Formula, Symmetry, System, Functional, Remark, Result
InAlS2, "C2/m, #12", -, LDA, -, density of states within about 0.2 eV of the Fermi level 0.057 states/eV per atom
Ti2CrZn, "P4/mmm, #123", "(1 1 0)-oriented surface, 6.5 Å thin film", GGA-PBEsol, -, density of states within about 0.2 eV of the Fermi level 1.399 states/eV per atom
Ca9In4, I4/m, "(101) surface, 4.9 Å film", r²SCAN, -, density of states within about 0.2 eV of the Fermi level 0.475 states/eV per atom
Sn3Se4, "R-3m, #166", -, HSE12s, -, density of states within about 0.2 eV of the Fermi level 0.347 states/eV per atom
La2AuGe, P4/mmm, -, r2SCAN+SOC, -, density of states within about 0.2 eV of the Fermi level 0.840 states/eV per atom; mean Fermi velocity 3.541 10⁵ m/s
Ti2CuH2, "I4/mmm, #139", "(1 0 0)-oriented surface, 9.3 Å thin film", r²SCAN, -, density of states within about 0.2 eV of the Fermi level 0.603 states/eV per atom
BaCa6, "R-3, #148", "(10-10)-oriented surface, 4.7 Å thin film", r²SCAN, -, density of states within about 0.2 eV of the Fermi level 1.688 states/eV per atom
NbNiCuAl, "F-43m, #216", "(1 1 0)-oriented surface, 10.6 Å thin film", optB86b-vdW, -, density of states within about 0.2 eV of the Fermi level 0.526 states/eV per atom
Hf3VS2Se6, "Cm, #8", "freestanding sheet, 2-layer-thick film", rVV10, -, density of states within about 0.2 eV of the Fermi level 0.409 states/eV per atom; spin polarisation near the Fermi level 83.65 %; largest spin moment on one atom 1.238 μB
Ti4Fe2As3, -, "thin film exposing the (010) face, approximately 11 Å in thickness, {10-10}-oriented with respect to the parent hexagonal axes", GGA-PBEsol, -, density of states within about 0.2 eV of the Fermi level 0.902 states/eV per atom; spin polarisation near the Fermi level -22.73 %; largest spin moment on one atom 2.342 μB
Ca4Au2Ge, "R-3m, #166", "(0001)-oriented surface, 16.5 Å thin film", HSE06, doubtful, density of states within about 0.2 eV of the Fermi level 0.391 states/eV per atom
Co2Pt2Ni3, "C2/m, #12", "(1 0 0)-oriented surface, 8.0 Å thin film", r²SCAN, -, density of states within about 0.2 eV of the Fermi level 0.937 states/eV per atom; spin polarisation near the Fermi level -70.20 %; largest spin moment on one atom 2.188 μB
Fe4Pt, "I4/m, #87", "(1 1 0)-oriented surface, 9.2 Å thin film", r²SCAN, -, density of states within about 0.2 eV of the Fermi level 0.730 states/eV per atom; spin polarisation near the Fermi level -57.24 %; largest spin moment on one atom 3.268 μB
AgCuNiSn, Ama2, -, WC, -, density of states within about 0.2 eV of the Fermi level 0.403 states/eV per atom
Ti2Ta5, "I4/mmm, #139", "(1 0 0)-oriented surface, 6.5 Å thin film", HSE06, -, density of states within about 0.2 eV of the Fermi level 0.774 states/eV per atom
Rh2Pt, "Pnma, #62", "(1 0 0)-oriented surface, 8.1 Å thin film", HSE06, -, density of states within about 0.2 eV of the Fermi level 0.954 states/eV per atom
Pd3Au2AgSn6, C2/m, "(100) surface, 13.2 Å film", HSE06, doubtful, density of states within about 0.2 eV of the Fermi level 0.299 states/eV per atom
Fe2IrRh6, "C2/m, #12", "(0 0 1)-oriented surface, 12.9 Å thin film", HSEsol, -, density of states within about 0.2 eV of the Fermi level 0.651 states/eV per atom; spin polarisation near the Fermi level -5.72 %; largest spin moment on one atom 3.642 μB
Y3NiZn2Al3, P-62m, "(10-10) surface, 12.0 Å film", BLYP, "doubtful: the k-mesh, or the interpolation on it, may be too coarse", density of states within about 0.2 eV of the Fermi level 0.754 states/eV per atom
Hf4IrAu, P4/mmm, "(110) surface, 9.1 Å film", LDA, -, density of states within about 0.2 eV of the Fermi level 0.806 states/eV per atom
InAl2, "P-3m1, #164", -, LDA, -, density of states within about 0.2 eV of the Fermi level 0.417 states/eV per atom; mean Fermi velocity 13.19 10⁵ m/s
AlNbC2, "R-3m, #166", "(11-20)-oriented surface, 6.2 Å thin film", WC, doubtful, density of states within about 0.2 eV of the Fermi level 0.181 states/eV per atom
Ta4Ir5Zn, "P4/mmm, #123", "(1 1 0)-oriented surface, 8.1 Å thin film", optPBE-vdW, -, density of states within about 0.2 eV of the Fermi level 0.765 states/eV per atom
Ti6C5O, "C2/m, #12", "(0 1 0)-oriented surface, 13.6 Å thin film", r²SCAN, -, density of states within about 0.2 eV of the Fermi level 0.358 states/eV per atom